monoclinic GdIBr2 (space group C2/m), (001)-oriented surface by r2SCAN+rVV10 -> energy of adsorption of CO using the density functional chosen for this attempt -0.088 eV, bond length of adsorbed CO 1.127 Å
rhombohedral PbMgF6 (space group R-3), (01-12)-oriented surface by DFT-r2SCAN -> energy of adsorption of CO using the density functional chosen for this attempt -0.514 eV
rhombohedral Ag2MoBr6 (space group R-3), (0001)-oriented surface by r2SCAN+rVV10 -> energy of adsorption of CO using the density functional chosen for this attempt -0.207 eV, bond length of adsorbed CO 1.138 Å
tetragonal InSn2Br5 (space group I4/mcm), (001)-oriented surface by r2SCAN+rVV10 -> energy of adsorption of CO using the density functional chosen for this attempt -0.144 eV, bond length of adsorbed CO 1.126 Å
monoclinic K2SnBr6 (space group P2_1/c), (10-2)-oriented surface by r2SCAN+rVV10 -> energy of adsorption of CO using the density functional chosen for this attempt -0.25 eV, bond length of adsorbed CO 1.124 Å
tetragonal Rb2MgBr4 (space group I4/mmm), (001)-oriented surface by r2SCAN+rVV10 -> energy of adsorption of CO using the density functional chosen for this attempt -0.207 eV, bond length of adsorbed CO 1.128 Å
rhombohedral Na2AgGdBr6 (space group R-3), (10-11)-oriented surface by r2SCAN+rVV10 -> energy of adsorption of CO using the density functional chosen for this attempt -0.364 eV, bond length of adsorbed CO 1.123 Å
tetragonal TlSn2Br5 (space group I4/mcm), (101)-oriented surface by r2SCAN+rVV10 -> energy of adsorption of CO using the density functional chosen for this attempt -0.265 eV, bond length of adsorbed CO 1.126 Å